Simulation summary

hexagonal CdCu3S5Sb (P6_3/mmc, hexagonal) / r2SCAN+rVV10 / density 4.86 g/cm³ / energy above competing phases 214 meV/atom / cohesive energy 3.40 eV/atom / states at Fermi level 0.44 per eV per atom
monoclinic CuIrO2 (Cm, monoclinic) / r²SCAN / formation energy -0.67 eV/atom
rhombohedral GaIn2Mg (R-3m, rhombohedral) / r²SCAN / net magnetic moment 0.00 μB/atom
orthorhombic lead(II) oxide (Ibam, orthorhombic) / r2SCAN+rVV10 / shear modulus 15 GPa / Young's modulus 38 GPa
hexagonal Fe6VW (11-20) (P-6m2, hexagonal) / r²SCAN / surface energy 2.33 J/m2
monoclinic HfMn2Se4 (C2/m, monoclinic) / r2SCAN+rVV10 / largest atomic moment 4.24 μB / magnetisation 0.00 T / lead of parallel spins over the best other order -78 meV per magnetic atom
orthorhombic BiO6Y3 (Cmc2_1, orthorhombic) / r2SCAN+rVV10 / net magnetic moment 0.00 μB/atom
orthorhombic O7TiY2 (Cmc2_1, orthorhombic) / r2SCAN+rVV10 / calculated least direct gap 2.70 eV
FeMo4S8 (P3m1) / GGA-PBEsol / bulk modulus 48 GPa
cubic tellurium trioxide (Fd-3m, cubic) / r²SCAN / electronic permittivity by r2SCAN 3.35
triclinic Ga2O3Si (P1, triclinic), no spin / r²SCAN / density 4.12 g/cm³ / cohesive energy 5.14 eV/atom / states at Fermi level 0.059 per eV per atom
trigonal PtTe4Ti2 (P3, trigonal) / r2SCAN+rVV10 / calculated band gap 0.00 eV
triclinic Mo2O5Zr (P-1, triclinic) / r²SCAN / formation energy -2.47 eV/atom
monoclinic Au2MoO6Ru (C2, monoclinic) / r²SCAN / density 7.68 g/cm³ / energy above competing phases 164 meV/atom / cohesive energy 4.63 eV/atom
MgV2Se3 (P63/mcm) / HSE / calculated least direct gap 3.06 eV
orthorhombic NiSe6SnY2 (Pmc2_1, orthorhombic) / r2SCAN+rVV10 / net magnetic moment 0.00 μB/atom